DFT results

[GGA-PBEsol] β-Si3N4(0001) (NH2: 6.0 nm⁻², NH: 6.0 nm⁻²), band of the rock of CH3 bonded to N (the 2nd highest in wavenumber of 3 such; 2 modes per cell) at the reacting site before the step N-Hf(NH2)(NMe2)2* + NH3 → N-Hf(NH2)2(NMe2)* + HNMe2 (earlier: Hf(NMe2)4 binds at N-H and loses NMe2 as HNMe2, then NH3 replaces the grafted group's NMe2 with NH2, releasing HNMe2), cell area 1.5 nm² (remark: not checked against measurements): surface-normal component of the infrared intensity per cell = 3.1 km/mol